DFT results

With rev-vdW-DF2, we obtain for Bi3S3Se2 (I4/mmm) a formation energy of -0.2 eV per atom. With DFT (PBEsol), we obtain for HfTiO4 (P-421m) (-0.5% biaxial strain in the (001) plane) a calculated smallest direct gap of 2.442 eV. Calculations on GaAl3P2Sb2 (Amm2) with DFT (PBEsol) yield a hole mass (harmonic mean over directions) of 0.204 m_e. With DFT (PBEsol), we obtain for M-Nb2O5 (I4/mmm) (-1% uniaxial strain along [110]) an energy relative to the unstrained cell of 1.309 meV/atom and a uniaxial stress, positive in tension of -2.990 GPa.